Computed values

## K4OBr2(100) slab [I4/mmm, #139], 5.1 Å thick film
GGA-PBEsol results
E_vac − E_CBM: 1.43 eV

## BaCo2F6(11-20) slab [P-31m, #162], 10.6 Å thick film
HSE results
E_vac − E_CBM: 1.94 eV

## Ba2In2O5(001) slab [C2/m, #12], 11.9 Å thick film
r2SCAN+D3(BJ)-ATM results
E_vac − E_CBM: 3.21 eV

## CaHfS3(100) slab [Pnma, #62], 7.0 Å thick film
r²SCAN results
E_vac − E_CBM: 3.85 eV

## MgZn3S4 [Cm], (010) surface, 5.8 Å film
HSE results
E_vac − E_CBM: 2.93 eV

## Mg2CdS2Se [Cmc21], (100) surface, 18.5 Å film
optB86b-vdW results
E_vac − E_CBM: 3.78 eV

## Pb5Se2Te3(100) slab [Immm, #71], 6.7 Å thick film
r²SCAN results
remark: doubtful: the cells may differ in a second way, such as a distortion that only some of them made, so their differences needn't come from the stated change
E_vac − E_CBM: 4.11 eV

## Fe2P2O7(010) slab [C2/m, #12], 8.0 Å thick film
GGA-PBEsol results
remark: doubtful: the cells may differ in a second way, such as a distortion that only some of them made, so their differences needn't come from the stated change
E_vac − E_CBM: 4.64 eV

## FrNbF6 [R-3], (11-20) surface, 8.1 Å film
GGA-PBEsol results
E_vac − E_CBM: 3.81 eV

## InAl3P4 [Cm], (010) surface, 5.9 Å film
mBEEF results
E_vac − E_CBM: 4.43 eV

## RbLiCl2 [P4/nmm], (100) surface, 4.7 Å film
HSE12s results
E_vac − E_CBM: 1.38 eV

## GeSiO4(001) slab [P-421m, #113], 11.2 Å thick film
r2SCAN+D3(BJ) results
E_vac − E_CBM: 5.03 eV

## HfPt2S3Se3, N substituting for S (site 2 of 3) in a sheet, 1 in 9
HSE12s results
remark: doubtful
E_vac − E_CBM: 5.04 eV

## Bi2Se3(100) slab [P21/m, #11], 21.7 Å thick film
optB86b-vdW results
E_vac − E_CBM: 4.71 eV

## Sn2O3 [C2/m, #12], two-dimensional structure, layer count 2
LDA results
E_vac − E_CBM: 3.87 eV

## Mg2SeTe(11-20) slab [R-3m, #166], 6.0 Å thick film
r²SCAN results
E_vac − E_CBM: 4.25 eV

## Cd2ZnSeTe2(100) slab [I-4m2, #119], 4.4 Å thick film
HSEsol results
E_vac − E_CBM: 3.31 eV

## SnGeBi2Se5(010) slab [Cm, #8], 8.7 Å thick film
LDA results
E_vac − E_CBM: 4.61 eV

## Ba2AuP(11-20) slab [R3m, #160], 11.4 Å thick film
r²SCAN results
E_vac − E_CBM: 2.03 eV

## GaAl4As2Sb3(010) slab [Cm, #8], 4.2 Å thick film
GGA-PBEsol results
E_vac − E_CBM: 3.82 eV

## Cd3Hg2Se2Te3 [Cm], (010) surface, 4.5 Å film
SCAN+rVV10 results
E_vac − E_CBM: 3.81 eV

## BaSrCdAs2(100) slab [Cmc21, #36], 9.0 Å thick film
GGA-PBEsol results
E_vac − E_CBM: 3.08 eV

## YInSe3 [P21/m], (100) surface, 13.9 Å film
GGA-PBEsol results
E_vac − E_CBM: 3.88 eV

## Zn2CdO3(110) slab [Cmc21, #36], 10.1 Å thick film
HSE06@PBE results
E_vac − E_CBM: 4.80 eV

## Cd2ZnTe3 [C2], (100) surface, 6.7 Å film
r2SCAN+D4 results
E_vac − E_CBM: 3.51 eV

## Mg2GeO4(010) slab [Pbam, #55], 9.0 Å thick film
HSE results
E_vac − E_CBM: 2.50 eV

## CdZn2S2Te(11-20) slab [P3m1, #156], 10.2 Å thick film
r²SCAN results
E_vac − E_CBM: 3.82 eV

## SnTiO3(010) slab [P21/m, #11], 5.6 Å thick film
MS1 results
E_vac − E_CBM: 2.68 eV

## HgZnTe2(100) slab [Pna21, #33], 7.7 Å thick film
HSEsol results
E_vac − E_CBM: 3.81 eV

## SrB2C2(100) slab [I4/mcm, #140], 10.8 Å thick film
HISS results
E_vac − E_CBM: 2.94 eV

## HfTiPt2Se8, Pt-site Nb (site 1 of 2) in a sheet, substitution level 1/4
HSE results
E_vac − E_CBM: 4.61 eV

## TiSiO4(10-10) slab [P63mc, #186], 4.8 Å thick film
HSE results
E_vac − E_CBM: 5.07 eV